Computed values

reduced-density amorphous InGaZnO<sub>4</sub> (ρ = 5.24 g cm⁻³), O atom (neighbours Zn at 1.92 Å (which has 4 O), In at 2.07 Å (4 O), In at 2.12 Å (4 O); 1.87 Å from the defect) at an O vacancy (charge +2; the missing O was bonded to 1 In, 1 Ga and 1 Zn; nearest metals Zn at 1.8 Å, In at 2.3 Å, Ga at 2.5 Å, Ga at 3.5 Å and In at 4.0 Å), 1 eV broadening, energy scale calibrated to ZnO's measured peak by r²SCAN with a full core hole (remark: such values missed their lab check; a learned potential made the glass; includes a lasting rearrangement of the glass) => photon energy at which the O K-edge absorption cross section first reaches 0.25 Mb 531.58 eV, centroid energy of the O K-edge absorption spectrum between 528 and 548 eV 538.30 eV, O K-edge XANES peak energy (peak 1 of 3) 532.9 eV, position of the 2nd of 3 oxygen K-edge absorption peaks 535.8 eV, O K-edge absorption peak energy (3rd of 3 peaks) 545.9 eV